a (001)-oriented Ni21Cd2In4SbN7 surface [P4/mmm, tetragonal] (slab: large) was studied in RPBE, where its energy of hydrogen adsorption with the revised Perdew–Burke–Ernzerhof (RPBE) functional equals -0.16 eV, its energy of chlorine adsorption with the revised Perdew–Burke–Ernzerhof (RPBE) functional equals -0.80 eV and its RPBE adsorption energy difference E_ads(H) − E_ads(Cl) equals 0.64 eV.

Within r2SCAN+rVV10, HgCd5Te6 [P31m, trigonal] is found to have a K0 of 42 GPa.